First-principles data

With phonons alone in r²SCAN, at 300 K, we obtain for the yttrium gallium sulfide Y5GaS4 (No. 87) an electron MFP at 300 K from r²SCAN of 8.7 nm.
With phonons alone in r²SCAN, at 300 K, we obtain for the Sr-Pd-Zn compound Sr2Pd2Zn15 (No. 166) an electron MFP at 300 K from r²SCAN of 8.4 nm.
Calculations on La3Ta2N6 (I4/mmm) with phonons alone in r²SCAN, at 300 K yield an electron MFP at 300 K from r²SCAN of 7.8 nm.
With phonons alone in r²SCAN, at 300 K, we obtain for ordered Hf0.25Ti0.75N (No. 65) an electron MFP at 300 K from r²SCAN of 3.2 nm.
Calculations on the nickel silicide Ni3Si4 (No. 166) with phonons alone in r²SCAN, at 300 K yield an electron MFP at 300 K from r²SCAN of 8.9 nm.
Calculations on the Ca-Pd-Sn compound Ca2Pd2Sn (No. 15) with phonons alone in r²SCAN, at 300 K yield an electron MFP at 300 K from r²SCAN of 5.0 nm.
With phonons alone in r²SCAN, at 300 K, we obtain for the hafnium telluride Hf3Te2 (No. 139) an electron MFP at 300 K from r²SCAN of 5.5 nm.
With phonons alone in r²SCAN, at 300 K, we obtain for Y3BiSe2 (P-3m1) an electron MFP at 300 K from r²SCAN of 4.2 nm.
With phonons alone in r²SCAN, at 300 K, we obtain for AlB2-type MgB2 (P6/mmm) an electron MFP at 300 K from r²SCAN of 18.4 nm.
Calculations on the Ca-Cu-Al compound CaCuAl4 (No. 63) with phonons alone in r²SCAN, at 300 K yield an electron MFP at 300 K from r²SCAN of 12.5 nm.
Calculations on the calcium platinum indium phosphide Ca2Pt7InP3 (No. 119) with phonons alone in r²SCAN, at 300 K yield an electron MFP at 300 K from r²SCAN of 4.6 nm.
Calculations on the Th-Cu-In compound ThCu2In (No. 225) with phonons alone in r²SCAN, at 300 K yield an electron MFP at 300 K from r²SCAN of 5.3 nm.